Task: estimate the GGA-PBEsol result for an isolated sheet of ordered Mo0.25W0.75Te2.
Answer: density of states within about 0.4 eV of the Fermi level 0.237 states/eV per atom and energy of mixing from MoTe2 and WTe2 as such sheets -0.471 meV/atom

Task: estimate the GGA-PBEsol result for the (110) surface of TiNbRu2 [P4/mmm] (4.3 Å film).
Answer: density of states within about 0.2 eV of the Fermi level 0.843 states/eV per atom

Q: What does MACE-MPA-0+D3(BJ) (machine-learned potential) give for the neutral Cu interstitial (Cu_i) in antifluorite Na2O (O-rich case, periodic cell with 48 atoms)?
A: The formation energy is 2.63 eV.

Q: What does r2SCAN meta-GGA give for Pb4TeSSe2 [I4/mmm]?
A: The volume is 30.3 Å³ per atom.